Computed values

At the GGA-PBE level, tantalum pentoxide (Cmmm) (initially P2/m) shows an energy relative to the Cmmm structure of 0.00 meV/atom.
At the SevenNet-0 (machine-learned potential) level, Ag4As2Na (R-3m) (remark: without LO-TO splitting) shows a highest zone-center phonon frequency of 145 cm-1.
According to GGA-PBEsol, CeCu2GeSi (I4mm) has a computed band gap of 0.00 eV.
At the r²SCAN level, cubic barium zirconate (uniaxial [001] strain of +2.25%) (remark: doubtful) shows a hole mass (harmonic mean over directions) of 1.309 m_e.
At the PET-OMat-S+D3(BJ) (machine-learned potential) level, Al2SeS (P-6m2) (-1.6% biaxial strain in the (0001) plane) (remark: without LO-TO splitting) shows a highest zone-center phonon frequency of 485 cm-1.
According to r²SCAN, AgLaSb2 (P4/nmm) (-2.4% (100) biaxial strain) has a volume of 26.0 Å³/atom.
At the revPBE level, Pb2SSe (C2/m) shows a formation energy of -0.64 eV/atom.
At the BLYP level, AlGaNSb (Pmm2) shows a density of states within about 0.2 eV of the Fermi level of 0.320 states/eV per atom and a mean Fermi velocity of 7.323 10⁵ m/s.